DFT results

Crystal	System	Method	Remark	Result
unsupported 6-cation-layer HfO2 (010) slab cleaved from the antipolar Pbca phase	indexed on a 10.0 × 5.2 × 5.0 Å cell, at -1.5% biaxial strain, bare	r2SCAN+rVV10	not checked against measurements; the k-mesh can miss a band edge	bulk-referenced electron affinity (average of the two surfaces) 3.51 eV
M-phase (P21/c) ZrO2 (-101) film with 16 layers of metal ions and vacuum on both sides	bare	r2SCAN+rVV10	not checked against measurements; the k-mesh can miss a band edge	bulk-referenced electron affinity (average of the two surfaces) 2.41 eV
M-phase (P21/c) Hf0.5Zr0.5O2 (010) film with 6 layers of metal ions and vacuum on both sides	Hf and Zr in alternate planes, with 1 HCl taken up on each face per 27 Å² cell	HSE06 on r2SCAN+rVV10 geometries	not checked against measurements; sensitive to the arrangement of H; the k-mesh can miss a band edge	EA (bulk band edge, higher-vacuum-level surface) 3.76 eV; electron affinity (EA) based on the bulk conduction band edge, on the side where the vacuum level is lower 3.71 eV
free-standing rutile (P42/mnm) TiO2(100) slab with 6 cation layers	2×2 cell, with 1 NH3 taken up on each face per 54 Å² cell	r2SCAN+rVV10	not checked against measurements; sensitive to the arrangement of H; the k-mesh can miss a band edge	bulk-referenced electron affinity (average of the two surfaces) 4.26 eV